Relaxed structures from a DFT study of interstitial O at the Si core of the Frank partial of vacancy type in SiC (P63mc)

They can include metastable forms and reference structures, such as a clean host or a free molecule. Learned potentials proposed many of the starting structures, and made any amorphous part.

The defect in the perfect supercell (C384OSi384), relaxed in r2SCAN:
769
Lattice="15.992 -20.1532 0 15.992 20.1532 0 0 0 12.3107" pbc="T T T"
Si 17.764 -17.641 0.001
C 17.765 -15.744 -0.001
Si 3.56 -2.522 0.002
C 3.551 -0.63 0
Si 5.333 -0.007 -0.001
Si 31.976 0.002 0
C 17.773 14.493 0.001
Si 15.994 15.12 0.001
C 15.994 17.01 0.009
Si 15.085 -17.61 1.522
C 15.093 -15.724 1.529
Si 13.319 -15.108 1.534
Si 18.654 -15.123 1.538
C 13.324 -13.222 1.536
C 18.656 -13.233 1.537
Si 11.548 -12.594 1.536
Si 16.881 -12.598 1.536
C 11.552 -10.701 1.536
C 16.882 -10.703 1.537
C 22.211 -10.707 1.537
Si 8.002 -10.082 1.534
Si 13.33 -10.079 1.536
Si 18.659 -10.081 1.537
C 8.008 -8.195 1.533
C 13.334 -8.191 1.536
C 18.66 -8.192 1.537
C 23.987 -8.192 1.537
Si 9.785 -7.562 1.535
Si 15.11 -7.56 1.536
Si 20.435 -7.561 1.537
Si 25.762 -7.56 1.536
C 9.795 -5.669 1.533
C 15.113 -5.665 1.536
C 20.435 -5.666 1.537
C 25.759 -5.665 1.535
Si 8.023 -5.044 1.531
Si 13.338 -5.041 1.536
Si 18.66 -5.041 1.537
Si 23.982 -5.041 1.536
C 8.049 -3.157 1.518
C 13.341 -3.152 1.535
C 18.658 -3.152 1.537
C 23.977 -3.152 1.535
C 29.274 -3.152 1.513
Si 6.287 -2.525 1.509
Si 11.567 -2.521 1.534
Si 16.884 -2.52 1.537
Si 22.203 -2.52 1.536
Si 27.508 -2.517 1.524
C 6.232 -0.631 1.533
C 11.557 -0.626 1.536
C 16.88 -0.625 1.537
C 22.201 -0.625 1.536
C 27.513 -0.622 1.529
Si 2.664 -0.016 1.549
Si 8.005 -0.003 1.535
Si 13.332 -0.001 1.536
Si 18.654 0 1.537
Si 23.975 0 1.535
Si 29.284 0.01 1.523
C 2.661 1.876 1.542
C 7.998 1.885 1.537
C 13.328 1.888 1.536
C 18.654 1.889 1.537
C 23.979 1.889 1.536
C 29.302 1.898 1.53
Si 4.438 2.509 1.539
Si 9.774 2.517 1.537
Si 15.104 2.52 1.537
Si 20.43 2.52 1.537
Si 25.755 2.521 1.535
C 4.439 4.405 1.537
C 9.773 4.412 1.537
C 15.103 4.415 1.537
C 20.431 4.414 1.537
C 25.759 4.415 1.536
Si 7.994 5.032 1.537
Si 13.326 5.038 1.537
Si 18.655 5.039 1.537
Si 23.984 5.038 1.536
C 7.995 6.922 1.537
C 13.326 6.927 1.537
C 18.657 6.928 1.537
C 23.987 6.925 1.536
Si 6.217 7.55 1.538
Si 11.549 7.556 1.537
Si 16.88 7.559 1.537
Si 22.211 7.555 1.535
C 22.216 9.448 1.534
C 11.55 9.452 1.537
C 16.882 9.455 1.537
Si 7.995 10.072 1.537
Si 13.326 10.077 1.537
Si 18.66 10.077 1.537
C 13.326 11.966 1.537
C 18.661 11.967 1.538
Si 15.103 12.599 1.536
Si 20.442 12.592 1.538
C 15.1 14.495 1.538
C 20.446 14.488 1.541
Si 13.315 15.113 1.532
Si 18.665 15.114 1.542
C 2.675 -3.153 1.56
C 0.871 -0.611 1.554
Si 16.874 17.651 1.563
C 5.466 -3.176 3.034
Si 3.724 -2.561 3.021
Si 31.907 0.068 3.05
Si 14.129 17.643 3.041
C 15.96 -18.22 3.056
Si 17.758 -17.646 3.079
C 17.764 -15.747 3.077
Si 15.987 -15.115 3.073
C 10.66 -13.226 3.075
C 15.991 -13.227 3.075
C 21.321 -13.236 3.076
Si 14.215 -12.595 3.075
Si 19.545 -12.602 3.076
C 8.888 -10.704 3.074
C 14.217 -10.702 3.075
C 19.546 -10.706 3.075
Si 10.665 -10.079 3.075
Si 15.995 -10.08 3.075
Si 21.323 -10.083 3.076
C 10.671 -8.192 3.074
C 15.997 -8.191 3.075
C 21.323 -8.193 3.076
Si 7.127 -7.569 3.073
Si 12.447 -7.56 3.075
Si 17.772 -7.561 3.075
Si 23.098 -7.561 3.075
C 7.146 -5.68 3.071
C 12.453 -5.666 3.075
C 17.774 -5.666 3.075
C 23.097 -5.666 3.075
Si 5.38 -5.058 3.067
Si 10.68 -5.043 3.074
Si 15.999 -5.041 3.075
Si 21.321 -5.041 3.075
Si 26.643 -5.038 3.074
C 10.686 -3.154 3.073
C 15.998 -3.152 3.075
C 21.318 -3.152 3.075
C 26.633 -3.149 3.071
Si 8.915 -2.524 3.07
Si 14.224 -2.52 3.075
Si 19.544 -2.52 3.075
Si 24.86 -2.519 3.074
C 3.567 -0.666 3.078
C 8.895 -0.629 3.074
C 14.219 -0.625 3.075
C 19.541 -0.625 3.075
C 24.86 -0.624 3.074
C 30.15 -0.613 3.059
Si 5.335 -0.012 3.079
Si 10.669 -0.003 3.075
Si 15.993 0 3.075
Si 21.316 0 3.075
Si 26.633 0.003 3.072
C 5.329 1.876 3.076
C 10.664 1.886 3.075
C 15.992 1.889 3.075
C 21.317 1.888 3.075
C 26.642 1.891 3.074
Si 7.105 2.512 3.077
Si 12.44 2.519 3.075
Si 17.767 2.52 3.075
Si 23.093 2.52 3.075
Si 28.418 2.525 3.073
C 7.105 4.407 3.076
C 12.438 4.414 3.075
C 17.767 4.415 3.075
C 23.096 4.414 3.075
C 28.424 4.419 3.074
Si 5.326 5.026 3.078
Si 10.661 5.036 3.076
Si 15.991 5.039 3.075
Si 21.32 5.038 3.075
Si 26.648 5.039 3.075
C 10.661 6.925 3.075
C 15.992 6.928 3.076
C 21.322 6.926 3.075
Si 8.883 7.553 3.076
Si 14.214 7.558 3.076
Si 19.546 7.558 3.075
Si 24.876 7.556 3.075
C 8.884 9.449 3.075
C 14.215 9.454 3.076
C 19.549 9.453 3.075
Si 10.66 10.074 3.075
Si 15.992 10.077 3.076
Si 21.33 10.069 3.073
C 10.659 11.964 3.075
C 15.992 11.967 3.076
C 21.338 11.953 3.07
Si 12.435 12.596 3.075
Si 17.768 12.597 3.075
C 12.43 14.493 3.074
C 17.766 14.499 3.082
Si 15.976 15.122 3.085
C 15.892 17.011 3.054
Si 15.085 -17.615 4.614
C 15.094 -15.727 4.614
Si 13.319 -15.109 4.614
Si 18.653 -15.123 4.614
C 13.324 -13.223 4.614
C 18.656 -13.233 4.614
Si 11.548 -12.595 4.614
Si 16.88 -12.599 4.614
C 11.552 -10.702 4.614
C 16.882 -10.704 4.614
C 22.211 -10.707 4.614
Si 8.002 -10.084 4.614
Si 13.33 -10.079 4.614
Si 18.659 -10.082 4.614
C 8.01 -8.198 4.614
C 13.333 -8.191 4.614
C 18.66 -8.193 4.614
C 23.987 -8.192 4.614
Si 9.786 -7.563 4.614
Si 15.11 -7.56 4.614
Si 20.435 -7.561 4.614
Si 25.762 -7.559 4.614
C 9.797 -5.67 4.614
C 15.113 -5.665 4.614
C 20.435 -5.666 4.614
C 25.76 -5.663 4.614
Si 8.026 -5.049 4.614
Si 13.338 -5.041 4.614
Si 18.66 -5.041 4.614
Si 23.983 -5.04 4.614
C 3.106 -3.303 4.614
C 8.045 -3.16 4.614
C 13.34 -3.152 4.614
C 18.658 -3.152 4.614
C 23.978 -3.151 4.614
C 29.279 -3.141 4.614
Si 6.281 -2.532 4.614
Si 11.566 -2.522 4.614
Si 16.883 -2.52 4.614
Si 22.203 -2.52 4.614
Si 27.507 -2.514 4.614
O 2.051 -2.376 4.616
C 6.233 -0.637 4.614
C 11.557 -0.626 4.614
C 16.88 -0.625 4.614
C 22.202 -0.625 4.614
C 27.513 -0.62 4.614
C 0.693 -0.481 4.614
Si 2.596 -0.1 4.614
Si 8.006 -0.007 4.614
Si 13.331 -0.001 4.614
Si 18.655 0 4.614
Si 23.976 0 4.614
Si 29.284 0.009 4.614
C 2.643 1.839 4.614
C 7.998 1.882 4.614
C 13.328 1.888 4.614
C 18.655 1.889 4.614
C 23.98 1.889 4.614
C 29.303 1.896 4.614
Si 4.422 2.491 4.614
Si 9.774 2.516 4.614
Si 15.104 2.52 4.614
Si 20.43 2.52 4.614
Si 25.756 2.521 4.614
C 4.434 4.396 4.614
C 9.772 4.411 4.614
C 15.103 4.415 4.614
C 20.432 4.414 4.614
C 25.76 4.415 4.614
Si 7.994 5.032 4.614
Si 13.326 5.038 4.614
Si 18.656 5.039 4.614
Si 23.984 5.037 4.614
C 7.995 6.921 4.614
C 13.326 6.927 4.614
C 18.657 6.928 4.614
C 23.987 6.925 4.614
Si 6.217 7.55 4.614
Si 11.549 7.556 4.614
Si 16.881 7.559 4.614
Si 22.212 7.555 4.614
C 22.216 9.448 4.614
C 11.549 9.451 4.614
C 16.883 9.456 4.614
Si 7.995 10.072 4.614
Si 13.325 10.076 4.614
Si 18.661 10.078 4.614
C 13.324 11.966 4.614
C 18.668 11.97 4.614
Si 15.1 12.597 4.614
Si 20.464 12.573 4.614
C 15.089 14.492 4.614
C 20.498 14.454 4.614
Si 18.721 15.039 4.614
Si 13.31 15.119 4.614
Si 16.457 17.811 4.614
Si 17.758 -17.646 6.149
Si 5.335 -0.012 6.149
C 17.766 14.499 6.147
Si 15.976 15.122 6.144
C 15.96 -18.22 6.173
C 17.764 -15.747 6.152
Si 15.987 -15.115 6.155
C 10.66 -13.226 6.153
C 15.991 -13.227 6.154
C 21.321 -13.236 6.152
Si 14.215 -12.595 6.153
Si 19.545 -12.602 6.153
C 8.888 -10.704 6.154
C 14.217 -10.702 6.153
C 19.546 -10.706 6.153
Si 10.665 -10.079 6.154
Si 15.995 -10.08 6.153
Si 21.323 -10.083 6.153
C 10.671 -8.192 6.154
C 15.997 -8.191 6.153
C 21.323 -8.193 6.153
Si 7.127 -7.569 6.155
Si 12.447 -7.56 6.154
Si 17.772 -7.561 6.153
Si 23.098 -7.561 6.153
C 7.146 -5.68 6.157
C 12.453 -5.666 6.154
C 17.774 -5.666 6.153
C 23.097 -5.666 6.153
Si 5.38 -5.058 6.162
Si 10.68 -5.043 6.155
Si 15.999 -5.041 6.153
Si 21.321 -5.041 6.153
Si 26.643 -5.038 6.155
C 5.466 -3.176 6.195
C 10.686 -3.154 6.156
C 15.998 -3.152 6.153
C 21.318 -3.152 6.153
C 26.633 -3.149 6.157
Si 3.724 -2.561 6.208
Si 8.915 -2.524 6.159
Si 14.224 -2.52 6.153
Si 19.544 -2.52 6.153
Si 24.86 -2.519 6.155
C 3.567 -0.666 6.151
C 8.895 -0.629 6.155
C 14.219 -0.625 6.153
C 19.541 -0.625 6.153
C 24.86 -0.624 6.155
C 30.15 -0.613 6.17
Si 10.669 -0.003 6.154
Si 15.993 0 6.153
Si 21.316 0 6.153
Si 26.633 0.003 6.156
Si 31.907 0.067 6.179
C 5.329 1.876 6.152
C 10.664 1.886 6.153
C 15.992 1.889 6.153
C 21.317 1.888 6.153
C 26.642 1.891 6.155
Si 7.105 2.512 6.152
Si 12.44 2.519 6.153
Si 17.767 2.52 6.153
Si 23.093 2.52 6.153
Si 28.418 2.525 6.156
C 7.105 4.407 6.152
C 12.438 4.414 6.153
C 17.767 4.415 6.153
C 23.096 4.414 6.153
C 28.424 4.419 6.154
Si 5.326 5.026 6.151
Si 10.661 5.036 6.153
Si 15.991 5.039 6.153
Si 21.32 5.038 6.153
Si 26.648 5.039 6.154
C 10.661 6.925 6.153
C 15.992 6.928 6.153
C 21.322 6.926 6.154
Si 8.883 7.553 6.153
Si 14.215 7.558 6.153
Si 19.546 7.558 6.153
Si 24.876 7.556 6.154
C 8.884 9.449 6.153
C 14.215 9.454 6.153
C 19.549 9.453 6.153
Si 10.66 10.074 6.153
Si 15.992 10.077 6.153
Si 21.33 10.069 6.156
C 10.659 11.964 6.153
C 15.992 11.967 6.152
C 21.338 11.953 6.159
Si 12.435 12.596 6.154
Si 17.768 12.597 6.153
C 12.43 14.493 6.155
C 15.892 17.011 6.175
Si 14.129 17.643 6.188
Si 15.085 -17.61 7.706
C 15.093 -15.724 7.7
Si 13.319 -15.108 7.695
Si 18.654 -15.123 7.69
C 13.324 -13.222 7.693
C 18.656 -13.233 7.692
Si 11.548 -12.594 7.692
Si 16.881 -12.598 7.692
C 11.552 -10.701 7.693
C 16.882 -10.703 7.692
C 22.211 -10.707 7.691
Si 8.002 -10.082 7.694
Si 13.33 -10.079 7.692
Si 18.659 -10.081 7.692
C 8.008 -8.195 7.696
C 13.334 -8.191 7.692
C 18.66 -8.192 7.692
C 23.987 -8.192 7.692
Si 9.785 -7.562 7.694
Si 15.11 -7.56 7.692
Si 20.435 -7.561 7.692
Si 25.762 -7.56 7.692
C 9.795 -5.669 7.695
C 15.113 -5.665 7.692
C 20.435 -5.666 7.692
C 25.759 -5.665 7.693
Si 8.023 -5.044 7.698
Si 13.338 -5.041 7.693
Si 18.66 -5.041 7.692
Si 23.982 -5.041 7.693
C 2.675 -3.153 7.669
C 8.049 -3.156 7.71
C 13.341 -3.152 7.693
C 18.658 -3.152 7.691
C 23.977 -3.152 7.694
C 29.274 -3.152 7.716
Si 6.287 -2.525 7.72
Si 11.567 -2.521 7.695
Si 16.884 -2.52 7.691
Si 22.203 -2.52 7.693
Si 27.508 -2.517 7.704
C 0.871 -0.611 7.675
C 6.232 -0.631 7.695
C 11.557 -0.626 7.693
C 16.88 -0.625 7.692
C 22.201 -0.625 7.693
C 27.513 -0.621 7.7
Si 2.664 -0.016 7.68
Si 8.005 -0.003 7.693
Si 13.332 -0.001 7.692
Si 18.654 0 7.692
Si 23.975 0 7.694
Si 29.284 0.01 7.706
C 2.661 1.876 7.687
C 7.998 1.885 7.691
C 13.328 1.888 7.692
C 18.654 1.889 7.692
C 23.979 1.889 7.693
C 29.302 1.898 7.699
Si 4.438 2.509 7.69
Si 9.774 2.517 7.692
Si 15.104 2.52 7.692
Si 20.43 2.52 7.692
Si 25.755 2.521 7.693
C 4.439 4.405 7.692
C 9.773 4.412 7.692
C 15.103 4.415 7.692
C 20.431 4.414 7.692
C 25.759 4.415 7.693
Si 7.994 5.032 7.691
Si 13.326 5.038 7.692
Si 18.655 5.039 7.692
Si 23.984 5.038 7.692
C 7.995 6.922 7.691
C 13.326 6.927 7.692
C 18.657 6.928 7.692
C 23.987 6.925 7.692
Si 6.217 7.55 7.691
Si 11.549 7.556 7.692
Si 16.88 7.559 7.692
Si 22.211 7.555 7.693
C 22.216 9.448 7.695
C 11.55 9.452 7.692
C 16.882 9.455 7.692
Si 7.995 10.072 7.692
Si 13.326 10.077 7.692
Si 18.66 10.077 7.691
C 13.326 11.967 7.692
C 18.661 11.967 7.69
Si 15.103 12.599 7.692
Si 20.442 12.592 7.691
C 15.1 14.495 7.691
C 20.446 14.488 7.688
Si 13.315 15.113 7.697
Si 18.665 15.114 7.686
Si 16.874 17.651 7.665
C 15.983 -18.262 9.232
Si 17.764 -17.641 9.228
C 17.765 -15.744 9.23
Si 15.989 -15.112 9.233
C 10.66 -13.226 9.231
C 15.993 -13.225 9.232
C 21.321 -13.233 9.23
Si 14.215 -12.595 9.231
Si 19.545 -12.602 9.23
C 8.888 -10.703 9.232
C 14.218 -10.701 9.231
C 19.546 -10.706 9.231
Si 10.666 -10.079 9.232
Si 15.995 -10.079 9.231
Si 21.323 -10.083 9.23
C 10.67 -8.191 9.232
C 15.997 -8.191 9.231
C 21.323 -8.193 9.231
Si 7.116 -7.56 9.231
Si 12.447 -7.56 9.232
Si 17.773 -7.561 9.231
Si 23.098 -7.562 9.231
C 7.12 -5.665 9.231
C 12.452 -5.665 9.232
C 17.774 -5.666 9.231
C 23.096 -5.666 9.231
Si 5.342 -5.041 9.23
Si 10.679 -5.041 9.233
Si 16 -5.041 9.231
Si 21.32 -5.042 9.231
Si 26.645 -5.041 9.233
C 5.345 -3.153 9.231
C 10.688 -3.152 9.237
C 16 -3.152 9.23
C 21.317 -3.152 9.231
C 26.632 -3.152 9.239
Si 3.559 -2.522 9.227
Si 8.916 -2.521 9.24
Si 14.226 -2.52 9.231
Si 19.543 -2.52 9.23
Si 24.86 -2.52 9.235
C 3.551 -0.63 9.229
C 8.895 -0.626 9.233
C 14.22 -0.625 9.231
C 19.54 -0.625 9.231
C 24.86 -0.624 9.234
C 30.195 -0.621 9.231
Si 5.333 -0.007 9.229
Si 10.669 -0.001 9.232
Si 15.994 0 9.231
Si 21.314 0 9.231
Si 26.633 0.003 9.236
Si 31.976 0.002 9.229
C 5.329 1.882 9.23
C 10.664 1.888 9.231
C 15.992 1.889 9.231
C 21.316 1.888 9.231
C 26.64 1.891 9.234
Si 7.107 2.514 9.23
Si 12.44 2.519 9.231
Si 17.767 2.52 9.231
Si 23.091 2.52 9.231
Si 28.416 2.525 9.235
C 7.106 4.409 9.23
C 12.438 4.414 9.231
C 17.767 4.415 9.231
C 23.095 4.414 9.231
C 28.422 4.419 9.233
Si 5.328 5.03 9.23
Si 10.661 5.036 9.231
Si 15.991 5.039 9.231
Si 21.319 5.038 9.231
Si 26.647 5.04 9.232
C 10.661 6.925 9.231
C 15.992 6.928 9.231
C 21.321 6.926 9.231
Si 8.883 7.553 9.23
Si 14.215 7.559 9.231
Si 19.545 7.559 9.231
Si 24.876 7.557 9.232
C 8.884 9.449 9.231
C 14.216 9.454 9.23
C 19.547 9.454 9.231
Si 10.66 10.074 9.231
Si 15.993 10.079 9.231
Si 21.326 10.075 9.231
C 10.659 11.962 9.231
C 15.993 11.968 9.23
C 21.329 11.964 9.231
Si 12.436 12.594 9.232
Si 17.772 12.598 9.23
C 12.432 14.488 9.234
C 17.773 14.493 9.228
Si 15.994 15.12 9.227
C 15.994 17.01 9.22
Si 14.207 17.637 9.233
Si 15.096 -17.632 10.77
C 15.098 -15.737 10.77
Si 13.322 -15.112 10.77
Si 18.655 -15.122 10.77
C 13.326 -13.225 10.77
C 18.656 -13.232 10.77
Si 11.55 -12.596 10.77
Si 16.882 -12.596 10.77
C 11.554 -10.702 10.77
C 16.883 -10.702 10.77
C 22.211 -10.706 10.77
Si 8 -10.079 10.77
Si 13.331 -10.079 10.77
Si 18.659 -10.081 10.77
C 8.003 -8.191 10.77
C 13.334 -8.191 10.77
C 18.66 -8.192 10.77
C 23.986 -8.193 10.77
Si 9.781 -7.559 10.77
Si 15.11 -7.56 10.77
Si 20.436 -7.562 10.77
Si 25.762 -7.561 10.77
C 9.785 -5.665 10.77
C 15.114 -5.665 10.77
C 20.435 -5.666 10.77
C 25.758 -5.667 10.77
Si 8.009 -5.04 10.77
Si 13.34 -5.04 10.77
Si 18.66 -5.041 10.77
Si 23.981 -5.042 10.77
C 2.669 -3.152 10.77
C 8.012 -3.152 10.77
C 13.345 -3.152 10.77
C 18.658 -3.152 10.77
C 23.973 -3.153 10.77
C 29.312 -3.149 10.77
Si 6.23 -2.523 10.77
Si 11.573 -2.52 10.77
Si 16.884 -2.52 10.77
Si 22.2 -2.52 10.77
Si 27.53 -2.518 10.77
C 0.882 -0.623 10.77
C 6.223 -0.629 10.77
C 11.559 -0.625 10.77
C 16.88 -0.625 10.77
C 22.199 -0.625 10.77
C 27.529 -0.623 10.77
Si 2.664 -0.005 10.77
Si 8.002 -0.004 10.77
Si 13.333 0 10.77
Si 18.654 0 10.77
Si 23.973 0.001 10.77
Si 29.307 0.003 10.77
C 2.661 1.883 10.77
C 7.997 1.885 10.77
C 13.329 1.889 10.77
C 18.654 1.889 10.77
C 23.977 1.889 10.77
C 29.308 1.892 10.77
Si 4.44 2.512 10.77
Si 9.774 2.517 10.77
Si 15.104 2.52 10.77
Si 20.43 2.52 10.77
Si 25.752 2.523 10.77
C 4.44 4.407 10.77
C 9.773 4.412 10.77
C 15.103 4.415 10.77
C 20.431 4.414 10.77
C 25.758 4.416 10.77
Si 7.994 5.033 10.77
Si 13.326 5.038 10.77
Si 18.655 5.039 10.77
Si 23.982 5.039 10.77
C 7.995 6.922 10.77
C 13.326 6.927 10.77
C 18.656 6.928 10.77
C 23.986 6.926 10.77
Si 6.218 7.551 10.77
Si 11.549 7.556 10.77
Si 16.88 7.559 10.77
Si 22.21 7.557 10.77
C 11.55 9.451 10.77
C 16.881 9.455 10.77
C 22.214 9.452 10.77
Si 7.995 10.071 10.77
Si 13.327 10.076 10.77
Si 18.659 10.078 10.77
C 13.327 11.965 10.77
C 18.66 11.967 10.77
Si 15.105 12.6 10.77
Si 20.44 12.595 10.77
C 15.105 14.496 10.77
C 20.441 14.49 10.77
Si 13.324 15.115 10.77
Si 18.662 15.113 10.77
Si 16.88 17.636 10.77
C 15.983 -18.262 12.308
Si 15.989 -15.112 12.306
C 10.66 -13.226 12.308
C 15.993 -13.225 12.307
C 21.321 -13.233 12.309
Si 14.215 -12.595 12.308
Si 19.545 -12.602 12.309
C 8.888 -10.703 12.307
C 14.218 -10.701 12.308
C 19.546 -10.706 12.309
Si 10.666 -10.079 12.307
Si 15.995 -10.079 12.309
Si 21.323 -10.083 12.309
C 10.671 -8.191 12.307
C 15.997 -8.191 12.309
C 21.323 -8.193 12.309
Si 7.116 -7.56 12.308
Si 12.447 -7.56 12.308
Si 17.773 -7.561 12.309
Si 23.098 -7.562 12.309
C 7.12 -5.665 12.309
C 12.452 -5.665 12.307
C 17.774 -5.666 12.309
C 23.096 -5.666 12.308
Si 5.342 -5.041 12.309
Si 10.679 -5.041 12.306
Si 16 -5.041 12.308
Si 21.32 -5.042 12.309
Si 26.645 -5.041 12.306
C 5.345 -3.153 12.308
C 10.688 -3.152 12.302
C 16 -3.152 12.309
C 21.317 -3.152 12.309
C 26.633 -3.152 12.301
Si 8.916 -2.521 12.299
Si 14.226 -2.52 12.309
Si 19.543 -2.52 12.309
Si 24.86 -2.52 12.304
C 8.895 -0.626 12.306
C 14.22 -0.625 12.309
C 19.54 -0.625 12.309
C 24.86 -0.624 12.306
C 30.195 -0.621 12.309
Si 10.669 -0.001 12.307
Si 15.994 0 12.309
Si 21.314 0 12.308
Si 26.633 0.003 12.303
C 5.329 1.882 12.309
C 10.664 1.888 12.308
C 15.992 1.889 12.308
C 21.316 1.888 12.309
C 26.64 1.891 12.306
Si 7.107 2.514 12.309
Si 12.44 2.519 12.308
Si 17.767 2.52 12.309
Si 23.091 2.52 12.308
Si 28.416 2.525 12.305
C 7.106 4.409 12.309
C 12.438 4.414 12.308
C 17.768 4.415 12.308
C 23.095 4.414 12.308
C 28.422 4.418 12.306
Si 5.328 5.03 12.309
Si 10.661 5.036 12.309
Si 15.991 5.039 12.308
Si 21.319 5.038 12.308
Si 26.647 5.04 12.308
C 10.661 6.925 12.309
C 15.992 6.928 12.309
C 21.321 6.926 12.308
Si 8.883 7.553 12.309
Si 14.215 7.559 12.309
Si 19.545 7.559 12.309
Si 24.876 7.557 12.308
C 8.884 9.449 12.309
C 14.216 9.454 12.309
C 19.547 9.454 12.309
Si 10.66 10.074 12.308
Si 15.993 10.078 12.309
Si 21.326 10.075 12.308
C 10.659 11.962 12.308
C 15.993 11.968 12.309
C 21.329 11.964 12.308
Si 12.436 12.594 12.307
Si 17.772 12.598 12.309
C 12.432 14.488 12.305
Si 14.207 17.637 12.307
